First-principles data

formula, system, method, remark, harmonic O-H stretch wavenumber [cm-1], O-H bond length [Å], Bader charge of H [e]
interstitial H in amorphous In-Ga-Zn-O with an In:Ga:Zn atomic ratio of 2:1:2, "charge state -1, H forms a hydroxyl on an O with two Ga neighbours (2.02, 2.02 Å) and one Zn (2.29 Å), nearest other O 2.15 Å from H", r2SCAN meta-GGA, a learned potential made the glass; this method's wavenumbers just missed their lab check, 3631, 0.971, 0.59
interstitial H in amorphous In-Ga-Zn-O with an In:Ga:Zn atomic ratio of 2:1:1, "charge state +1, hydroxyl group, bonds O–Ga 1.98 Å, O–Zn 2.26 Å, O–In 2.28 Å, nearest H···O contact 1.55 Å", r2SCAN meta-GGA, a learned potential made the glass; this method's wavenumbers just missed their lab check, 2725, 1.016, 0.62
interstitial H in amorphous In-Ga-Zn-O with an In:Ga:Zn atomic ratio of 3:2:1, "charge state q = -1, hydroxyl with r(O–Ga) = 2.04 Å, r(O–In) = 2.19, 2.27 Å and r(H···O) = 1.81 Å to the next O", r2SCAN meta-GGA, a learned potential made the glass; this method's wavenumbers just missed their lab check, 3357, 0.983, 0.61
interstitial hydrogen in low-density amorphous InGaZnO4 (5.53 g/cm³), "OH species in charge state -1, O–Zn bond length 1.94 Å, O–Ga bond length 2.02 Å, nonbonded H···O 2.24 Å to the next O", r2SCAN meta-GGA, a learned potential made the glass; this method's wavenumbers just missed their lab check, 3760, 0.964, 0.56
interstitial H in amorphous In-Ga-Zn-O with an In:Ga:Zn atomic ratio of 1:2:1, "OH species in charge state +1, O–Zn bond length 1.90 Å, O–Ga bond length 1.90 Å, nonbonded H···O 1.65 Å to the next O", r2SCAN meta-GGA, a learned potential made the glass; this method's wavenumbers just missed their lab check, 3252, 0.985, 0.63
"hydrogen interstitial defect in a-In-Zn-O, In/Zn = 5/1", "charge -1, H bonded to an O whose In neighbours lie at 2.12 and 2.37 Å, next O at 2.4 Å from the H", r2SCAN meta-GGA, a learned potential made the glass; this method's wavenumbers just missed their lab check, 3656, 0.971, 0.58
"hydrogen interstitial defect in a-Ga-Zn-O, Ga/Zn = 1/5", "charge -1 (hydroxyl), O–Zn bond lengths 1.95, 2.06 and 2.17 Å, H to next O 1.73 Å", r2SCAN meta-GGA, a learned potential made the glass; this method's wavenumbers just missed their lab check, 3018, 1.000, 0.61
"hydrogen interstitial defect in a-Ga-Zn-O, Ga/Zn = 2/1", "charge -1, H bonded to an O whose Ga neighbours lie at 1.93 and 2.09 Å, next O at 1.97 Å from the H", r2SCAN meta-GGA, a learned potential made the glass; this method's wavenumbers just missed their lab check, 3587, 0.973, 0.60